Computed values

OH/Cu(100), clean surface, intact molecule, surface coverage 0.99 nm^-2 by rev-vdW-DF2 => shortest adsorbate–surface O–Cu distance 2.17 angstrom